1. monoclinic Cd<sub>5</sub>S<sub>3</sub>SeTe (Cm, No. 8), neutral selenium-on-sulfur antisite (site 2 of 3), 30-atom cell, from the pure elements: optB88-vdW (remark: doubtful: it includes the strain energy of another functional's geometry) E<sub>f</sub> 0.43 eV
2. orthorhombic Al<sub>4</sub>P<sub>3</sub>As (Amm2, No. 38), neutral phosphorus-site vacancy (site 2 of 2), under -1.2% of biaxial strain in the (001) plane, 32-atom cell, from the pure elements: DFT-LDA E<sub>f</sub> 3.99 eV
3. InSb (P3m1), neutral In-on-Sb antisite, 36-atom cell, Sb-rich: DFT-LDA (remark: doubtful: it includes the strain energy of another functional's geometry) E<sub>f</sub> 1.35 eV
4. HfZrO4 (P21), neutral O vacancy (site 3 of 4), 24-atom cell, from the pure elements: DFT (PBEsol) E<sub>f</sub> 6.55 eV
5. trigonal PtMoSe<sub>3</sub>Te (P3m1, No. 156), neutral tellurium-on-platinum antisite, 24-atom cell, from the pure elements: SevenNet-0 (machine-learned potential) (remark: doubtful: it includes the strain energy of another functional's geometry) E<sub>f</sub> 1.45 eV
6. cubic CaPd<sub>3</sub>O<sub>4</sub> (Pm-3n, No. 223), neutral calcium-site vacancy, 32-atom cell, from the pure elements: SevenNet-l3i5 (machine-learned potential) E<sub>f</sub> 6.16 eV
7. monoclinic PdSeS (P2<sub>1</sub>/c, No. 14), neutral palladium-site vacancy (next to 4 S), 24-atom cell, from the pure elements: PET-MAD-S 1.6 (machine-learned potential) (remark: doubtful: it relaxed to a cell whose proportions differ from the given one's by over 8%) E<sub>f</sub> 2.08 eV
8. Hf2GeSiO8 (I-4), neutral Ge-on-Hf antisite (site 2 of 2), 24-atom cell, from the pure elements: PET-OMat-S (machine-learned potential) E<sub>f</sub> 7.75 eV
9. rhombohedral SrCaSTe (R3m, No. 160), neutral sulfur-on-tellurium antisite, 28-atom cell, from the pure elements: PBE+D2 (remark: doubtful: it includes the strain energy of another functional's geometry) E<sub>f</sub> -0.78 eV
10. cubic yttrium hexaboride (Pm-3m, No. 221), neutral yttrium-site vacancy, 28-atom cell, Y-rich: optB88-vdW (remark: doubtful: it includes the strain energy of another functional's geometry) E<sub>f</sub> 3.37 eV
11. trigonal Mo<sub>4</sub>SSe<sub>7</sub> (P3m1, No. 156), neutral molybdenum-site vacancy (site 3 of 4), 36-atom cell, from the pure elements: MACE-MPA-0 (machine-learned potential) (remark: doubtful: it includes the strain energy of another functional's geometry) E<sub>f</sub> 3.76 eV
12. monoclinic Hg<sub>2</sub>Zn<sub>3</sub>S<sub>2</sub>Te<sub>3</sub> (Cm, No. 8), neutral sulfur-site vacancy (next to 4 Hg), 30-atom cell, from the pure elements: DFT (PBEsol) (remark: doubtful) E<sub>f</sub> 1.02 eV
13. Ti4Nb3Al9 (P4/mmm), neutral Al vacancy (next to 8 Al and 4 Ti), 32-atom cell, from the pure elements: DFT (PBE) (remark: doubtful: it includes the strain energy of another functional's geometry) E<sub>f</sub> 1.18 eV
14. WMoN2 (P-6m2), neutral W vacancy, 36-atom cell, from the pure elements: r2SCAN meta-GGA (remark: doubtful) E<sub>f</sub> -1.91 eV
15. tetragonal niobium monophosphide (I4<sub>1</sub>md, No. 109), neutral niobium-site vacancy, 36-atom cell, Nb-rich: PET-OMat-S (machine-learned potential) E<sub>f</sub> 3.71 eV
16. rhombohedral PdGa<sub>2</sub>Al<sub>2</sub>Ge (R3m, No. 160), neutral germanium-on-palladium antisite, 24-atom cell, from the pure elements: DFT (PBE) (remark: doubtful: it includes the strain energy of another functional's geometry) E<sub>f</sub> 2.39 eV
17. NiB (Cmcm), neutral N interstitial, 24-atom cell, B-rich: DFT (PBEsol) E<sub>f</sub> 4.22 eV
18. trigonal InGa<sub>3</sub>P<sub>3</sub>As (P3m1, No. 156), neutral gallium-on-arsenic antisite, 32-atom cell, from the pure elements: DFT (PBE) (remark: doubtful) E<sub>f</sub> 1.57 eV
19. monoclinic Al<sub>2</sub>In<sub>2</sub>GaP<sub>5</sub> (Pm, No. 6), neutral phosphorus-site vacancy (site 8 of 10), 40-atom cell, from the pure elements: r2SCAN meta-GGA (remark: doubtful: it includes the strain energy of another functional's geometry) E<sub>f</sub> 3.40 eV
20. monoclinic ZrTiPd<sub>2</sub>Si<sub>4</sub> (Pm, No. 6), neutral interstitial palladium, 32-atom cell, from the pure elements: r2SCAN meta-GGA (remark: doubtful: it includes the strain energy of another functional's geometry) E<sub>f</sub> 0.37 eV
21. Zr3CN (R-3), neutral O interstitial, 30-atom cell, from the pure elements: MACE-MPA-0 (machine-learned potential) E<sub>f</sub> -4.84 eV
22. rhombohedral TaCo<sub>2</sub> (R-3m, No. 166), neutral cobalt-site vacancy (site 2 of 2), under +1% of biaxial strain in the (111) plane, 24-atom cell, Co-rich: PET-OMat-S (machine-learned potential) E<sub>f</sub> 1.94 eV
23. rhombohedral sodium lutetium sulfide (R-3m, No. 166), neutral interstitial sulfur, 28-atom cell, from the pure elements: DFT (PBE) E<sub>f</sub> 1.76 eV
24. RhO2 (P42/mnm), neutral O vacancy, 24-atom cell, O-rich: SevenNet-l3i5 (machine-learned potential) E<sub>f</sub> 2.35 eV